Computed values

We ran PBEsol on Si: silicon with 2 Pt and 2 H added, structure 23f818 and found that its energy from the start is -1.05 eV.

When CsLaPt4 (space group R-3m) is calculated with r²SCAN+rVV10, the density is 13.94 g/cm³, the energy above competing phases is 72 meV/atom, the cohesive energy is 5.58 eV/atom and the states at Fermi level is 0.49 per eV per atom.